DFT results

rhombohedral GaZnAsS (R3m) was studied in DFT-HSE06, where its complexity factor of the electrons in HSE06 equals 0.9, its electron mass in HSE06, in the lightest direction equals 0.14 mₑ, its electron mass in HSE06, in the heaviest direction equals 0.14 mₑ, its least vertical distance from the electrons' band to the next, near its edge, in HSE06 equals 0.62 eV, its assured complexity factor of the electrons in HSE06 equals 0.9 and its assured density-of-states mass of the electrons in HSE06 equals 0.13 mₑ.
Within DFT-r2SCAN, the orthorhombic Ta₂SrO₆ (311) surface (Pbcn) is found to have a surface energy of 1.0 J/m².